{"compound": "the (101) surface of tetragonal (P42/nmc) HfO2", "system": "indexed on the primitive cell, with water at a chemical potential of -1.5 eV from a free molecule's energy at 0 K, lowest termination found", "method": "r2SCAN+rVV10", "remark": "not checked against measurements", "water coverage [H2O per nm²]": 2.2}
{"compound": "a-InGaO (In:Ga = 3:1)", "system": "In atom (bonded to 5 O; to 6 O without the defect; 2.49 Å from the defect) at an O vacancy (charge +2; the missing O was bonded to 4 In; nearest metals In at 2.3 Å, In at 2.3 Å, In at 2.5 Å, In at 3.0 Å and In at 3.2 Å)", "method": "LAK on r2SCAN geometries", "remark": "such values missed their lab check, which had only other elements; a learned potential made the glass; includes a lasting rearrangement of the glass", "¹¹⁵In C_Q [MHz]": 132}
{"compound": "amorphous oxide with a metal composition of In:Ga:Zn = 1:1:2", "system": "In atom (bonded to 5 O; 2.13 Å from the defect) at an O vacancy (charge +2; the missing O was bonded to 2 In and 2 Zn; nearest metals Zn at 2.1 Å, In at 2.1 Å, In at 2.5 Å, Zn at 2.7 Å and Zn at 3.3 Å)", "method": "LAK on r2SCAN geometries", "remark": "such values missed their lab check, which had only other elements; a learned potential made the glass", "¹¹⁵In C_Q [MHz]": -228}
{"compound": "wurtzite GaN with Sc on 33.3% of the cation sites", "system": "(0001) film at -1% biaxial strain, one quasi-random Ga32Sc16N48 cell, uniform polarization reversal through the layered hexagonal structure", "method": "HSE06 on r2SCAN+rVV10 geometries", "theoretical band-gap energy (at the transition state) [eV]": 3.37}
{"compound": "Mo(110) bearing 0.9 terrace F per nm²", "system": "etch step *MoF + *F → MoF2(g) (the Mo is an adatom, and takes F from the terrace), 1.12 nm² cell", "method": "r2SCAN+rVV10", "remark": "not checked against measurements; a higher saddle may lie on the way; the open-shell product is less sure", "overall activation barrier including product desorption (maximum energy increase from any state to a subsequent one) [eV]": 4.93}
{"compound": "a Si dangling bond (backed by two N and one O) near the interface of Si4O5N2 on Si(001)", "system": "4.1 Å into the amorphous Si4O5N2 from interface 1, total charge 0, reaction: Si-H + HF → Si-F + H2", "method": "r²SCAN", "remark": "one path at one site in one model; an end point may not be fully relaxed; more than one step, with one saddle converged; the products have a lower arrangement; not checked against measurements", "Ea,rev [eV]": 1.89}
{"compound": "Ru(0001), with a full layer of H in fcc hollows", "system": "Al atom (bonded to 3 Cl, and to Ru of the surface) of intact adsorbed AlCl3, coverage 0.99 per nm²", "method": "r2SCAN on r2SCAN+rVV10 geometries", "Bader charge on Al in the ground state [e]": 2.32, "Bader atomic charge q(Al) in the core-hole final state, hole charge counted [e]": 2.05, "increase in the adsorbate's Bader electron population with the core hole (an overestimate of the charge transfer)": 0.90}
{"compound": "ZnInGaO₄", "space_group": "R3m", "system": "Be(Zn) defect, ordered model, neutral, 1e20 defects/cm³, averaged over directions", "method": "HSE06 (partly with r2SCAN force constants) + T-matrix and Boltzmann transport", "remark": "the same calculation in r2SCAN missed its lab check; the real, disordered material conducts heat much less well", "κL (300 K, defect mass perturbation only) [W/(m K)]": 23.8, "lattice thermal conductivity at 300 K with defect scattering from force-constant changes only [W/(m K)]": 23.6}
{"compound": "isolated neutral Ni–Ni atom pair", "system": "lowest electronic state found, relative to the separate atoms", "method": "scalar-relativistic r2SCAN", "remark": "not checked against measurements", "V(r = 2 Å) [eV]": -2.049}
{"compound": "gas-phase abstraction Pt(CH3)2(cod) + OH → Pt(CH2)(CH3)(cod) + H2O", "system": "cod: 1,5-cyclooctadiene", "method": "collision theory for hard spheres 5 Å across", "remark": "not checked against measurements; no saddle was found, and the real rate may be far lower", "log10 rate constant (upper bound, cm3 molecule-1 s-1, 100 °C, high-P limit)": -9.3, "log10 rate constant (upper bound, cm3 molecule-1 s-1, 200 °C, high-P limit)": -9.2, "log10 rate constant (upper bound, cm3 molecule-1 s-1, 300 °C, high-P limit)": -9.2, "log10 rate constant (upper bound, cm3 molecule-1 s-1, 400 °C, high-P limit)": -9.1}
{"compound": "a-Si₃N₄ surface bearing 4.3 NH₂ groups and 4.3 NH groups per nm²", "system": "reaction Mo(CO)6 → MoC6O6(NH2)* (in which the surface's Si-N bond parts, with what it took from the surface in brackets) at a full inhibitor layer of acetylacetone (enol) (bound by Hacac + NH2* → C5H7O2* + NH3; 3.4 per nm²), less one molecule per cell,, 1.16 nm² cell", "method": "ωB97M-V//r2SCAN+rVV10", "remark": "not checked against measurements; an unconfirmed saddle; its edge-sharing tetrahedra may be unusually reactive; one patch of a glass that a learned potential made; the slab has a lower form", "transition-state energy relative to the separated reactants [eV]": 1.17, "ETS − EIS, with the adsorbed state as initial state (IS) [eV]": 1.89, "shift of the transition-state energy by the inhibitor, inhibited less uninhibited surface, each at its best site [eV]": 0.00}
{"compound": "gaseous CH3CH2CCH", "method": "PBE0-D3(BJ)", "nearest-neighbour C–H distance [Å]": 1.060, "longest C-H bond length [Å]": 1.09, "d_min(C-C) [Å]": 1.200, "d_max(C-C) [Å]": 1.53}